DFT results

oxidative attack of H2O2 on the Si–Si bond of SiH2(SiH3)–SiH3 (a cluster representing silicon) in water, 3 further explicit waters, etchant at 1 mol/L, multistep oxidation
functional: DLPNO-CCSD(T)/CBS//B3LYP-D4 plus ωB97M-V/SMD solvation
remark: this method missed its lab check
reactant-complex free energy at 25 °C, referenced to the free reactants: 33.9 kJ/mol
ΔG‡(TS1) relative to separated reactants (Si–O formation + 2 H transfers, 25 °C): 127.6 kJ/mol
intermediate Gibbs free energy w.r.t. reactants at infinite separation (unbroken bond, 25 °C): 126.4 kJ/mol
ΔG(25 °C) for separated reactants → TS2 (Si–Si and O–O cleavage with Si–O formation and H transfer): 140.4 kJ/mol
Gibbs free energy of the product complex relative to the separated reactants at 25 °C: -465.5 kJ/mol

diamond cubic elemental silicon, C–H complex (C_i–H_i), charge 0, C1 symmetry, local vibrational mode: the 3rd highest of 7, a bend or wag of H across its bond to C
functional: r2SCAN
Δω_harm (¹²C→¹³C at defect C): -2.7 cm⁻¹

amorphous ternary oxide containing gallium and zinc in a mole ratio of 5 to 1, Ga atom (neighbours O at 1.82, 1.84, 1.86 and 1.97 Å; nearest metal Ga at 3.08 Å; 4.47 Å from the defect) at an O vacancy holding one H (charge 0; as H on metal; the missing O was bonded to 3 Ga; nearest metals Ga at 1.8 Å, Ga at 2.0 Å, Ga at 2.1 Å, Ga at 3.2 Å and Ga at 3.4 Å)
functional: HSE06 on r2SCAN geometries
remark: a learned potential made the glass; it may ionize in a larger cell; this form is never the stable one in HSE06
integrated s spin density within the atom's PAW sphere: 0.010 electrons
α minus β p-electron population in the atom's PAW sphere: 0.005 electrons
nd↑ − nd↓ in the atom's PAW sphere: 0.000 electrons

a regular C-C bond near the interface of SiO2 on the polar faces of 4H-SiC (model 4), 1.1 Å into the 4H-SiC from interface 1, the Si face, (0001), of 4H-SiC against SiO2, at a site bonded to 1 C + 3 Si
functional: r2SCAN
remark: one site in one model; a metastable level in HSE06; the defect moves or rebonds away from this site; the same calculation in HSE06 missed its lab check
+2/+1 CTL referenced to the 4H-SiC VBM: 0.67 eV